Simulation summary

At the G0W0@r²SCAN (with r²SCAN's spin-orbit coupling added) level, rhombohedral GaInSSe (R3m, No. 160) shows a minimum vertical band gap from one-shot GW with spin-orbit coupling of 2.03 eV and a theoretical difference between the direct and fundamental band gaps (G0W0+SOC) of 0.00 eV.
At the G0W0@r²SCAN (with r²SCAN's spin-orbit coupling added) level, Sn3GeTe4 (R3m) shows a minimum vertical band gap from one-shot GW with spin-orbit coupling of 0.22 eV and a theoretical difference between the direct and fundamental band gaps (G0W0+SOC) of 0.00 eV.
According to G0W0@r²SCAN (with r²SCAN's spin-orbit coupling added), orthorhombic O4SnZr (Cmmm, No. 65) has a minimum vertical band gap from one-shot GW with spin-orbit coupling of 4.41 eV and a theoretical difference between the direct and fundamental band gaps (G0W0+SOC) of 0.00 eV.
At the G0W0@r²SCAN (with r²SCAN's spin-orbit coupling added) level, orthorhombic PbSe (Cmcm, No. 63) shows a minimum vertical band gap from one-shot GW with spin-orbit coupling of 1.03 eV and a theoretical difference between the direct and fundamental band gaps (G0W0+SOC) of 0.04 eV.
At the G0W0@r²SCAN (with r²SCAN's spin-orbit coupling added) level, monoclinic Ba2Se4Si (P2_1/m, No. 11) shows a minimum vertical band gap from one-shot GW with spin-orbit coupling of 3.91 eV and a theoretical difference between the direct and fundamental band gaps (G0W0+SOC) of 0.00 eV.
According to G0W0@r²SCAN (with r²SCAN's spin-orbit coupling added), orthorhombic CsI5 (Cmcm, No. 63) has a minimum vertical band gap from one-shot GW with spin-orbit coupling of 2.53 eV and a theoretical difference between the direct and fundamental band gaps (G0W0+SOC) of 0.16 eV.
According to G0W0@r²SCAN (with r²SCAN's spin-orbit coupling added), trigonal Ag2CaSe2 (P-3m1, No. 164) has a minimum vertical band gap from one-shot GW with spin-orbit coupling of 1.58 eV and a theoretical difference between the direct and fundamental band gaps (G0W0+SOC) of 0.00 eV.
At the G0W0@r²SCAN (with r²SCAN's spin-orbit coupling added) level, orthorhombic Ge2Sr shows a minimum vertical band gap from one-shot GW with spin-orbit coupling of 1.18 eV and a theoretical difference between the direct and fundamental band gaps (G0W0+SOC) of 0.24 eV.
According to G0W0@r²SCAN, monoclinic Al2O7Si2 (C2/c, No. 15) has a minimum vertical band gap from one-shot GW with spin-orbit coupling of 8.93 eV and a theoretical difference between the direct and fundamental band gaps (G0W0+SOC) of 0.00 eV.
At the G0W0@r²SCAN (with r²SCAN's spin-orbit coupling added) level, Hf2La2O7 pyrochlore shows a minimum vertical band gap from one-shot GW with spin-orbit coupling of 6.40 eV and a theoretical difference between the direct and fundamental band gaps (G0W0+SOC) of 0.00 eV.
According to G0W0@r²SCAN (with r²SCAN's spin-orbit coupling added), monoclinic AgInMg2Se4 (Cm, No. 8) has a minimum vertical band gap from one-shot GW with spin-orbit coupling of 1.40 eV and a theoretical difference between the direct and fundamental band gaps (G0W0+SOC) of 0.00 eV.
At the G0W0@r²SCAN (with r²SCAN's spin-orbit coupling added) level, β-Mo2O8Zr shows a minimum vertical band gap from one-shot GW with spin-orbit coupling of 4.89 eV and a theoretical difference between the direct and fundamental band gaps (G0W0+SOC) of 0.10 eV.
According to G0W0@r²SCAN (with r²SCAN's spin-orbit coupling added), kyawthuite (BiO4Sb) has a minimum vertical band gap from one-shot GW with spin-orbit coupling of 4.45 eV and a theoretical difference between the direct and fundamental band gaps (G0W0+SOC) of 0.04 eV.
According to G0W0@r²SCAN (with r²SCAN's spin-orbit coupling added), cubic ordered Mg0.25Hg0.75Te (P-43m, No. 215) has a minimum vertical band gap from one-shot GW with spin-orbit coupling of 0.56 eV and a theoretical difference between the direct and fundamental band gaps (G0W0+SOC) of 0.00 eV.
According to G0W0@r²SCAN (with r²SCAN's spin-orbit coupling added), orthorhombic Bi4O4Se3 (Amm2, No. 38) has a minimum vertical band gap from one-shot GW with spin-orbit coupling of 1.00 eV and a theoretical difference between the direct and fundamental band gaps (G0W0+SOC) of 0.11 eV.
According to G0W0@r²SCAN (with r²SCAN's spin-orbit coupling added), tetragonal O6Pb2TiZr (P4mm, No. 99) has a minimum vertical band gap from one-shot GW with spin-orbit coupling of 3.86 eV and a theoretical difference between the direct and fundamental band gaps (G0W0+SOC) of 0.26 eV.